Simulation summary

[HSE06] an N dangling bond (backed by three Ga) with added F near the interface of Al2O3 on GaN(0001), 1.3 Å into the GaN from interface 2, the N face, (000-1), of GaN against Al2O3 (remark: one site in one model; the site was built around H, so may be tight; a lower structure may be missing; the passivant doesn't stay bonded at the defect; the defect moves or rebonds away from this site; not checked against measurements): binding energy (positive if bound) relative to interstitial F 5.1 Å into the GaN (Fermi level at mid-gap of GaN) = 2.24 eV